First-principles data

Within r²SCAN+U, tetragonal TlNiInI6 (P4/nbm) is found to have an E_form of -0.35 eV/atom.

Within r²SCAN+U, cubic Cu6InO8 (Fm-3m) is found to have an E_form of -0.93 eV/atom.

Within rev-vdW-DF2, orthorhombic BiSbCl8 (Pnma) is found to have an E_form of -0.91 eV/atom.

Within r²SCAN+U+rVV10, orthorhombic Fe3Sb2O4Br4 (Cmce) is found to have an E_form of -1.22 eV/atom.

rock-salt NiO was studied in r²SCAN+U+rVV10, where its E_form equals -1.23 eV/atom. When NiO (Fm-3m) is measured, the formation enthalpy is -240 kJ/mol, or -1.24 eV/atom (rock salt).

monoclinic Sc2MgGeP4 (Pm) was studied in r²SCAN+rVV10, where its E_form equals -0.99 eV/atom.

Ba2InF7 (Pnma) was studied in r2SCAN, where its E_form equals -3.66 eV/atom.

Within r²SCAN+rVV10, triclinic BiCu4O3 (P-1) is found to have an E_form of -0.52 eV/atom.

monoclinic LaGeO2(PO4) (P2/c) was studied in r²SCAN+rVV10, where its E_form equals -2.73 eV/atom.

monoclinic Ga4Al2Te3S3 (Cm) was studied in r²SCAN+rVV10, where its E_form equals -0.62 eV/atom.

BaFe6As4O20 (Pm) was studied in r²SCAN+U, where its E_form equals -1.62 eV/atom.

trigonal LiBa4MnWTeO12 (P3m1) was studied in r²SCAN+U, where its E_form equals -2.59 eV/atom.

hexagonal TmCrGe (P-6m2) was studied in r2SCAN, where its E_form equals -0.49 eV/atom.

AuAlSi2 (Imm2) was studied in r2SCAN, where its E_form equals 0.07 eV/atom.

triclinic RuCu3Si3 (P-1) was studied in r2SCAN, where its E_form equals -0.20 eV/atom.

monoclinic Ni3RuSb3 (P21/c) was studied in r²SCAN+rVV10, where its E_form equals -0.20 eV/atom.

Within r2SCAN, orthorhombic YPtIn (Pnma) is found to have an E_form of -1.10 eV/atom.

monoclinic RuCu (C2/m) was studied in r2SCAN, where its E_form equals 0.03 eV/atom.

Within r2SCAN, cubic NiCu3 (Pm-3m) is found to have an E_form of 0.03 eV/atom.

antiperovskite Ce3AlN was studied in r2SCAN, where its E_form equals -0.88 eV/atom.

Within r2SCAN, monoclinic Mg2Al2O5 (C2/m) is found to have an E_form of -3.16 eV/atom.

orthorhombic Ni2Ga2O5 (P2221) was studied in r²SCAN+U, where its E_form equals -1.77 eV/atom.

triclinic Fe8O9(OH)6 (P1) was studied in r²SCAN+U+rVV10, where its E_form equals -1.49 eV/atom.

MgSc3GeN5 (Cmc21) was studied in r2SCAN, where its E_form equals -1.52 eV/atom.